DFT results

RPBE//rev-vdW-DF2 gives the reaction Ru(MeCp)2* → Ru(cyclo[C(CH2)CHCHCHCH])(MeCp)* + H* on Ru(0001) precovered with 7.5 NH per nm² (surface cell area 1.59 nm²) (remark: the layer has a lower arrangement that the search missed; it binds differently on the clean surface) a ΔETS relative to the clean surface (gas-phase reference for both) of 1.19 eV. optB88-vdW//rev-vdW-DF2 predicts that N2H4* → NH2NH* + H* on Ir(111) with 2.5 Me-amd per nm² (1.61 nm² cell, Me-amd: N,N'-dimethylacetamidinate) (remark: the same calculation in rev-vdW-DF2 missed its lab check on clean surfaces' barriers; the clean surface's cell may differ in width) has a ΔETS relative to the clean surface (gas-phase reference for both) of 0.43 eV. rev-vdW-DF2 predicts that the reaction Si3H8* → SiH3SiHSiH3* + H* on Co/Si-terminated CoSi(100) precovered with 1.9 (Cp) per nm² (surface cell area 1.56 nm²) (remark: this method missed its lab check on clean surfaces' barriers; the clean surface's cell may differ in width; the clean surface's value is doubtful) has a ΔETS relative to the clean surface (gas-phase reference for both) of 0.38 eV. r2SCAN+rVV10//rev-vdW-DF2 predicts that the reaction chd* → cyclo[CH2CHCHCHCHCH]* + H* on Rh(111) precovered with 1.3 hfac per nm² (1.57 nm² cell, chd: 1,3-cyclohexadiene, hfac: hexafluoroacetylacetonate) (remark: the same calculation in rev-vdW-DF2 missed its lab check on clean surfaces' barriers; the slab's lower magnetic state isn't used; the clean surface's cell may differ in width; the clean surface's value is doubtful) has a ΔETS relative to the clean surface (gas-phase reference for both) of -0.28 eV.